DFT results

r2SCAN gives Ga2SiO5 (space group Cmcm) an energy of formation of -2.31 eV/atom.

HSE06 gives rhombohedral YTi2Ni9 (space group #166) an energy of formation of -0.22 eV/atom.

r²SCAN+rVV10 predicts that NiPtS2 (space group I4122) (remark: doubtful: it includes the strain energy of another functional's geometry) has an energy of formation of -0.52 eV/atom.

r2SCAN gives orthorhombic La3Al3Ga (space group #44) an energy of formation of -0.53 eV/atom.